Simulation summary

We ran PBE+D3(BJ) on Cl₈HfSn (P2, monoclinic) (uniaxial ε_[100] = -4.5%, ε⊥ = 0) (remark: doubtful) and found that its hole conductivity effective mass (directional harmonic mean) is 1.623 mₑ.

We ran PW91 on Al₂Ga₄P₃Sb₃ (P4̄m2, tetragonal) ([110] axis strained uniaxially by -1.2%) and found that its calculated VBM–CBM gap is 0.2 eV.

When Cd₂HgSe₄Zn (Cm, monoclinic) ((001) biaxial strain, ε = -2%) is calculated with GGA-PBE, the a-axis length is 14.00 Å, the b-axis length is 4.216 Å, the lattice constant c is 7.613 Å, the density is 6.026 g/cm³, the mean NN distance is 2.571 Å and the shortest Hg nearest-neighbour distance is 2.687 Å.

We ran r²SCAN on fluorite-type CoSi2 (Fm-3m) and found that its lowest zone-center optical phonon frequency (negative if imaginary) is 339.4 1/cm.

When CoFe₂Ni (P2/m, monoclinic) is calculated with GGA-PBEsol, the net magnetization is 1.9 μB per atom.

We ran GGA-PBEsol on Sn3S2Se (P-3m1) (+1% uniaxial strain along [11-20]) and found that its mean atomic volume is 25 Å3/atom.

We ran rev-vdW-DF2 on BrFeI (R3m, rhombohedral) and found that its mean atomic volume is 27 Å3/atom.

We ran GGA-PBEsol on Al₄Ni₁₅Ti (P4/mmm, tetragonal) and found that its a-axis length is 3.531 Å, its lattice constant c is 17.56 Å, its density is 7.858 g/cm³, its mean NN distance is 2.484 Å, its shortest Al nearest-neighbour distance is 2.475 Å and its first-shell Al bond distance (max.) is 2.497 Å.

When ZnIn2Se4 (I-4) (+2% biaxial strain in the (001) plane, other dimensions held) is calculated with GGA-PBE (remark: without LO-TO splitting), the top zone-centre optical mode is 192 1/cm.

We ran Stillinger-Weber (force field) on Cd₃S₈Zn₅ (P3m1, trigonal) (remark: without LO-TO splitting) and found that its top zone-centre optical mode is 456 1/cm.

We ran TPSS on B₆La (Pm3̄m, cubic) and found that its DOS within ~0.2 eV of EF is 0.125 states/eV per atom.

We ran LAK on NbO₆Pb₂Zr (R3m, rhombohedral) (remark: doubtful: it includes the strain energy of another functional's geometry) and found that its relative energy E_rel (reference: P4/mmm structure) is -11.77 meV atom⁻¹.